Calculated properties

According to DFT (r2SCAN), GaInV10 (C2/m) ((100)-plane biaxial strain: -1%) has a maximum distance from Ga to its first-shell neighbors of 3.066 angstrom and a strain component in the direction normal to (100) of 0.901 %. According to DFT (r2SCAN), Ga4AlBN6 (R3) (remark: without LO-TO splitting) has a top zone-centre optical mode of 803 1/cm.